Calculated properties

## HfSeTe [Cm], sheet, 2 layers
rVV10 results
cleavage energy: 0.40 J/m2

## ZrAu2 [I4/mmm]
DFT (PBEsol) results
density of states within about 0.2 eV of the Fermi level: 0.548 states/eV per atom
mean Fermi velocity: 2.384 10⁵ m/s

## intermetallic FeCo<sub>2</sub>PtNi<sub>4</sub> [P4mm, No. 99], neutral Ni vacancy (V<sub>Ni</sub>) (next to 4 Co, 4 Ni and 4 Pt), cell size N<sub>atoms</sub> = 32
DFT (PBEsol) results
density of states within about 0.4 eV of the Fermi level: 1.105 states/eV per atom
spin polarisation near the Fermi level: -48.89 %
net spin moment of the cell: 35.74 μB
largest spin moment on one atom: 2.744 μB

## Sn<sub>2</sub>Ge<sub>3</sub>Te<sub>5</sub> [Cm, No. 8], neutral interstitial Cu atom (Cu<sub>i</sub>), cell size N<sub>atoms</sub> = 40
optB88-vdW results
theoretical widest gap near the Fermi level: 0.366 eV
theoretical gap between filled and empty levels: 0.000 eV

## ZrSi<sub>2</sub> (zirconium silicide) [Cmcm, No. 63]
SCAN+rVV10 results
density of states within about 0.2 eV of the Fermi level: 0.206 states/eV per atom

## Mg<sub>2</sub>GeSiN<sub>4</sub> [Pmn2<sub>1</sub>, No. 31], In at the Si position (In<sub>Si</sub>), 1/4 substitution
DFT (PBEsol) results
substitution energy: 5.23 eV

## intermetallic RhCu [P4/nmm, No. 129]
DFT (r2SCAN) results
lattice constant a: 2.689 Å
lattice constant c: 7.033 Å

## intermetallic Sc<sub>4</sub>FeZn<sub>3</sub> [P4/mmm, No. 123], (110)-oriented surface, 11.3 Å thick layer
DFT (r2SCAN) results
net magnetic moment: 0.10 μB/atom

## scheelite GdNbO<sub>4</sub>, (101)-oriented surface, 9.4 Å thick layer
hybrid DFT (HSE06) results
largest spin moment on one atom: 6.943 μB

## LaTiAlGe<sub>2</sub> (lanthanum titanium aluminum germanide) [I-4m2, No. 119], (100)-oriented surface, 10.2 Å thick layer
r2SCAN+SOC results
theoretical band gap: 0.00 eV

## intermetallic Ta<sub>3</sub>Ru<sub>4</sub>Cu [Pmmm, No. 47], neutral Ta vacancy (V<sub>Ta</sub>) (14-fold site), cell size N<sub>atoms</sub> = 32
DFT (PBEsol) results
density of states within about 0.4 eV of the Fermi level: 0.555 states/eV per atom

## intermetallic NiAgZn<sub>4</sub>, thin film exposing the (100) face, ~13 Å slab cut parallel to {001} of the tetragonal parent structure, with Cd occupying the outermost Zn sites
DFT (PBEsol) results
work function: 3.91 eV

## SrMg4Y3 [P4/mmm]
hybrid DFT (HSE06) results
density of states within about 0.4 eV of the Fermi level: 0.788 states/eV per atom

## Rb3KZn2Pb2 [Pm]
hybrid DFT (HSE06) results
mean distance from Pb to its 2 nearest neighbours: 2.684 Å

## ScInCrF<sub>6</sub> (scandium indium chromium fluoride) [C2, No. 5], (100)-oriented surface, 5.8 Å thick layer
DFT (r2SCAN) results
surface energy: 0.16 J/m2

## Nb2WSi6 [C222]
hybrid DFT (HSE06) results
formation energy: -0.52 eV/atom